Calculated properties

Compound & Symmetry & System & Method & Remark & Result \\
\hline
Si(100)-(2×1):H with one H bonded to each Si of every dimer & - & band of the Si-Cl stretch of Cl bonded to Si (mixed with the Si-Si stretch of Si bonded to three Cl and Si; one mode per cell) at the reacting site after the step Si-H* + SiCl4 → Si-SiCl3* + HCl, 1.2 nm² per periodic cell & r²SCAN+rVV10 & the product may have lower forms & harmonic wavenumber 553 cm-1; harmonic wavenumber with D in place of H 553 cm-1 \\
NH$_2$-terminated α-cristobalite SiO$_2$(101) (4.9 NH$_2$/nm²) & - & band of the symmetric N-H stretch of weakly hydrogen-bonded NH2 bonded to Si (one mode per cell) at the reacting site before the step N-H* + SiMe3(NMe2) → N-SiMe3* + HNMe2, 1.6 nm² per periodic cell & rev-vdW-DF2 & such values missed their lab check in r2SCAN+rVV10; one of several forms of this termination & harmonic wavenumber 3339 cm-1 \\
β-trisilicon tetranitride & P6$_3$/m & O interstitial (O$_{i}$), charge +1, C1 symmetry, local vibrational mode: the only one, mainly a stretch of N-O & RPBE at r²SCAN's lattice & - & harmonic wavenumber 1224 cm-1 \\